First-principles data

## amorphous Si3N4 with 4.3 F and 4.3 NH per nm², etch step (*N)2SiF2 + HF(g) + H2O(g) → (*N)SiF3 + *NH + H2O(g) (HF breaking the Si-N back bond, with H2O as the proton's relay; once the site has reacted with 1 HF), at the Si that starts bonded to F at 1.58, F at 1.58, N at 1.72 and N at 1.74 Å, whose 1.72 Å bond breaks, 1.16 nm² cell
r²SCAN+rVV10 results
remark: one patch of a glass that a learned potential made; one site of one small amorphous model; the saddle covers only part of the step; the surface is metastable, as it has a lower form
lower bound on the transition state's imaginary frequency: 527 cm-1

## α-cristobalite SiO2(101) with single silanols (one OH per surface Si) at 4.9 per nm², reaction O-SiH(NMe2)2* + H2O + H2O → O-SiH(NMe2)(OH)* + HNMe2 + H2O (co-reactant's ligand exchange; following O-H* + SiH(NMe2)3 → O-SiH(NMe2)2* + HNMe2; the grafted Si is bonded to one O of the surface), 1.63 nm² surface cell
r²SCAN+rVV10 results
lower bound on the transition state's imaginary frequency: 68 cm-1

## Si(100)-2×1 with the dangling bond of every dimer atom saturated by one Cl, etch step (*Si)2(*SiCl)SiCl + H2O(g) → (*Si)2(*SiCl)Si(OH) + HCl(g) (H2O replacing Cl), 1.18 nm² surface cell
r²SCAN+rVV10 results
remark: so low a frequency is only rough
lower bound on the transition state's imaginary frequency: 104 cm-1

## Si0.5Ge0.5(100)-(2×1), with one Cl on each dimer atom, etch step (*Ge)SiCl3 → *GeCl + SiCl2(g) (SiCl2 leaving; once the site has reacted with 2 Cl2), at the Si that starts bonded to Cl at 2.07, Cl at 2.07, Cl at 2.08, Cl at 2.69 and Ge at 2.55 Å, whose 2.07 Å bond breaks, whose 2.55 Å bond breaks, 1.22 nm² cell
r²SCAN+rVV10 results
remark: includes the strain of a crowded layer; one random arrangement of the alloy; so low a frequency is only rough
lower bound on the transition state's imaginary frequency: 49 cm-1

## Ge(110), with one H on each top Ge atom, etch step (*Ge)(*GeH)2GeH + HF(g) + HF(g) → (*Ge)(*GeH)2GeF + HF(g) + H2(g) (HF replacing H, with a second HF as the proton's relay), 1.36 nm² cell
r²SCAN+rVV10 results
lower bound on the transition state's imaginary frequency: 746 cm-1

## pristine (110) facet of InP, reaction Ga(CH3)3(g) → Ga(CH3)2* + CH3* (dissociative adsorption; Ga(CH3)2 goes to the P atom and CH3 to the In atom) at two bonded surface atoms (bare In and bare P), 1.47 nm² supercell
r²SCAN+rVV10 results
remark: so low a frequency is only rough
lower bound on the transition state's imaginary frequency: 23 cm-1

## Al2O3(0001) (α phase, clean surface), etch step (*Br)2(*O)3AlBr → the surface without it + AlBr3(g) (AlBr3 leaving; once the site has reacted with 3 HBr), 1.37 nm² surface cell
r²SCAN+rVV10 results
remark: the saddle covers only part of the step; so low a frequency is only rough
lower bound on the transition state's imaginary frequency: 66 cm-1

## clean W(110) surface, reaction C6H6N* + NH3 → aniline + NH2* at a full inhibitor layer of aniline (bound by aniline → C6H6N* + ½ H2; 2.0 per nm²), 1.48 nm² supercell
r²SCAN+rVV10 results
remark: the reference surface relaxed to a lower form
lower bound on the transition state's imaginary frequency: 948 cm-1
zero-point correction to the transition-state energy (relative to the separated reactants): 0.03 eV